crystal, symmetry, system, theory, me* [m0]
W2S3Te, P3m1, uniaxially strained by +0.5% along [1-100], rev-vdW-DF2, 0.44